Calculated properties

1. Li$_{3}$CrO$_{4}$Cl [P4/nmm]: DFT (r2SCAN) mean Bader charge (Li) 0.91 e, mean Bader charge (Cr) 2.21 e, mean Bader charge (Cl) -0.87 e, mean Bader charge (O) -1.02 e